Calculated properties

rev-vdW-DF2 predicts that Se_S–V_S complex with both defects in the same S plane of free-standing monolayer 2H-MoS2 (remark: not checked against measurements) has an E_f (q = 0) vs. solid Se and α-S of 3.23 eV.